Computed values

DFT-r2SCAN predicts that Sc2TaVO8 [Amm2] (remark: doubtful) has a reciprocal of the direction-averaged inverse hole effective mass of 2.148 m_0.
r2SCAN+D3(BJ) predicts that C10H10Au2Cl2N2S2 [P-1] (remark: doubtful) has a reciprocal of the direction-averaged inverse hole effective mass of 5.410 m_0.
GAM gives FePSe [P21/c] (-0.75% [001] uniaxial strain) a reciprocal of the direction-averaged inverse hole effective mass of 0.943 m_0.
DFT-PBEsol predicts that KH2PO3Se [Cm] (remark: doubtful) has a reciprocal of the direction-averaged inverse hole effective mass of 4.290 m_0.
rVV10 gives C10H8BrN3O2 [P21/m] (-2% biaxial strain in the (001) plane) a reciprocal of the direction-averaged inverse hole effective mass of 3.606 m_0, an E(ε) − E(0) of 1.052 meV atom⁻¹ and a mean in-plane stress (negative in compression) of -0.859 GPa.
DFT-PBEsol predicts that ordered ZnS0.2Te0.8 [I-4] has a reciprocal of the direction-averaged inverse hole effective mass of 0.224 m_0 and a median optical transition energy of 4.443 eV.
DFT-r2SCAN gives Zn6S2Te3Se [P1] a reciprocal of the direction-averaged inverse hole effective mass of 0.325 m_0.
vdW-DF-cx predicts that CsLiZrF6 [P312] (+1.5% biaxial strain in the (0001) plane) has a reciprocal of the direction-averaged inverse hole effective mass of 2.815 m_0.